{"compound": "monoclinic HfO2", "space_group": "P21/c", "system": "La on Hf's site, charge 0, spin 1/2, about C1 symmetry, nucleus: Hf with 7 O at 2.03 to 2.22 Å, 3.12 Å from the atom with the most spin", "method": "r²SCAN on HSE06 geometries", "remark": "the isotropic part lacks core polarization", "isotropic component of the ¹⁷⁷Hf hyperfine tensor [MHz]": -7.63, "b(¹⁷⁷Hf) in A∥ = a + 2b [MHz]": -0.33}
{"compound": "HfSiO4", "space_group": "I41/amd", "system": "B on Si's site, charge 0, spin 1/2, about Cs symmetry, nucleus: Hf with 8 O at 2.06 to 2.30 Å, 2.3 Å from the atom with the most spin", "method": "HSE06", "remark": "the isotropic part lacks core polarization", "isotropic component of the ¹⁷⁷Hf hyperfine tensor [MHz]": -11.2, "b(¹⁷⁷Hf) in A∥ = a + 2b [MHz]": -0.71}
{"compound": "HZO", "space_group": "Pc", "system": "point defect La_Zr, polar orthorhombic phase, Hf and Zr in alternate (001) planes, charge 0, spin 1/2, about C1 symmetry, nucleus: Hf with 7 O at 2.01 to 2.34 Å, 2.08 Å from the atom with the most spin", "method": "PBEsol on HSE06 geometries", "remark": "a lower, rearranged state exists; the isotropic part lacks core polarization", "isotropic component of the ¹⁷⁷Hf hyperfine tensor [MHz]": -16.4, "b(¹⁷⁷Hf) in A∥ = a + 2b [MHz]": -0.76}